Computed values

At the RPBE//rev-vdW-DF2 level, cyclo[C(CH2CH3)CH2CH2CH2CH2CH2] adsorbed on Ru(0001) (remark: the same calculation in rev-vdW-DF2 missed its lab check) shows a formation energy w.r.t. CH4(g) + H2(g) of 7.99 eV.

According to hybrid DFT (HSE06), the F_O defect in melt-quenched amorphous InGaZnO4 (quench rate: 270 K/ps) (at an O site originally bonded to Ga at 1.88 Å, In at 2.18 Å, Ga at 2.22 Å, In at 2.30 Å, Fermi level at the conduction band minimum, against ½F2 and ½O2) (remark: a learned potential made the glass; not checked against measurements; one site in one model; may include the glass's own relaxation; includes a lasting rearrangement of the glass) has an energy of formation for charge state -1 of 0.21 eV.